With optB86b-vdW, we obtain for C11b Hf2Cu a density of electronic states g(E) within roughly 0.2 eV on either side of the Fermi level of 0.498 states/eV per atom and a ⟨vF⟩ of 3.937 10⁵ m/s.
With MS2, we obtain for Cd3Hg2S5 (space group #119) a calculated minimum direct band gap of 0.607 eV.
With HSE, we obtain for BiAlPAs (space group P3m1) (on the lattice of InAlPAs) a calculated energy band gap of 0.0 eV.
Calculations on Na2CoAlO4 (space group #12) (uniaxial [001] strain of -2.4%, laterally clamped) with GGA-PBEsol yield an avg. NN distance rNN of 2.000 Å, a min. Co–1NN distance of 1.925 Å and a maximum distance from Co to its first-shell neighbors of 1.931 Å.
With LDA, we obtain for H4FeNiO4 (space group #10) a cell volume per atom of 7 Å³/atom.
With WC, we obtain for CoFe (space group #166) a density of electronic states g(E) within roughly 0.4 eV on either side of the Fermi level of 1.238 states/eV per atom, a DOS spin polarization near EF of -39.85 % and a largest single-site spin moment (m_max) of 2.512 μB. Experimentally, CoFe (CuZn type, Pm-3m) has an ordered moment of 3 μB (for Fe, ordered state).
Calculations on VSn3S4Se4 (space group #164) with PBE+D3(BJ) yield an enthalpy of formation of -0.5 eV atom⁻¹.
With HSE, we obtain for a freestanding sheet of Sn2SSe3 a calculated energy band gap of 1.7 eV.
With r²SCAN, we obtain for β-Si3N4 a calculated energy band gap of 5.0 eV. When Si3N4 (amorphous) is measured, the band gap is 5.0 eV (298 K).
Calculations on LaAgAl3 (space group #107) with rev-vdW-DF2 yield an enthalpy of formation of -0.5 eV atom⁻¹.
With WC, we obtain for layered perovskite Sr2MoO4 (space group I4/mmm) a density of electronic states g(E) within roughly 0.2 eV on either side of the Fermi level of 0.354 states/eV per atom.
With MACE-MPA-0 (machine-learned potential), we obtain for MgZnSc4O8 (space group #216) (remark: without LO-TO splitting) a highest phonon wavenumber at q = 0 (without LO–TO splitting) of 588 cm⁻¹.
With GGA-PBEsol, we obtain for Hf2Zr2GeO10 (space group #166) a hole eff. mass (directional harmonic avg.) of 1.301 mₑ.
With r²SCAN, we obtain for La2BiF2Cl (space group #99) an enthalpy of formation of -2.9 eV atom⁻¹.
Calculations on HfVO4 (space group #7) ((010) plane strained biaxially by -1.5%) with GGA-PBEsol yield a density of electronic states g(E) within roughly 0.4 eV on either side of the Fermi level of 0.347 states/eV per atom, a DOS spin polarization near EF of 97.17 %, a largest single-site spin moment (m_max) of 0.743 μB, a strain energy of 4.856 meV atom⁻¹ and a mean in-plane normal stress in the tension-positive convention of -5.061 GPa.
Calculations on PdGeO2 (space group #166) ((0001) plane strained biaxially by -2.4%) with GGA-PBEsol yield a density of electronic states g(E) within roughly 0.2 eV on either side of the Fermi level of 0.677 states/eV per atom, a ⟨vF⟩ of 2.240 10⁵ m/s and a mean in-plane normal stress in the tension-positive convention of -4.138 GPa.
Calculations on LaFeSc2O6 (space group I-42m) with GGA-PBEsol (remark: not the ground state) yield a density of 5.273 g/cm3, an avg. NN distance rNN of 2.086 Å, a length of lattice vector a of 5.510 Å, a unit-cell edge length c of 7.898 Å and a mean bond length between the Fe site and its 4 nearest neighbours of 2.068 Å.
With GGA-PBEsol, we obtain for BaMg4 (space group #139) an enthalpy of formation of 0.0 eV atom⁻¹.
With GGA-PBEsol, we obtain for InAl2N3 (space group #156) (uniaxial strain ε = -3% along [1-100]) a mean transverse strain ε_trans of 0.825 %.
With GGA-PBE, we obtain for InLiO (space group #123) a density of electronic states g(E) within roughly 0.4 eV on either side of the Fermi level of 0.173 states/eV per atom.
Calculations on WReSTe3 (space group #156) with LDA (remark: doubtful: it includes the strain energy of another functional's geometry) yield an enthalpy of formation of -0.1 eV atom⁻¹.
Calculations on pyrite-type TiO2 (space group Pa-3) with rigid-ion Morse (force field) yield a longitudinal wave speed cL in a polycrystal of 9.241 km s⁻¹, a speed of sound (shear waves, polycrystal) of 4.881 km s⁻¹ and a θD^el of 756.0 K. In the lab, TiO2 (phase not stated) shows a Debye temperature of 758 K (approximate). In the lab, TiO2 (rutile, P42/mnm) shows a longitudinal speed of sound of 9.262 km/s (single crystal, 298 K, Hill average from single-crystal constants, ultrasonic pulse) and a transverse speed of sound of 5.04 km/s.
Calculations on Sn2GeTe3 (space group #164) (uniaxial strain ε = +2.4% along [1-100]) with GGA-PBE yield a strain energy of 3.252 meV atom⁻¹ and an axial stress under uniaxial loading (tensile positive) of 1.250 GPa.
Calculations on Ga7P4As3 (space group #8) with PET-OMAD-S (machine-learned potential) yield a softest optical mode frequency at q = 0 (negative if unstable) of 61.90 cm⁻¹.